First-principles data

Crystal  Symmetry  System  Theory  Product ρλ of resistivity and mean free path (constant mean free path, along a) [×10⁻¹⁶ Ω m²]  Product ρλ of resistivity and mean free path (constant mean free path, along c) [×10⁻¹⁶ Ω m²]  Product ρλ of resistivity and mean free path (constant mean free path, from the conductivity's mean over directions) [×10⁻¹⁶ Ω m²]
YNi2Al3  P6/mmm  r2SCAN structure  r²SCAN + spin-orbit coupling  19.5  14.1  17.3